First-principles data

ordered Sn0.8Ge0.2S0.6Te0.4 in Cm, #8, +3% uniaxial strain along [010] by PET-MAD-S 1.6 (machine-learned potential) -> energy relative to the unstrained structure 3.414 meV/atom, longitudinal stress in uniaxial tension (+) or compression (−) 1.314 GPa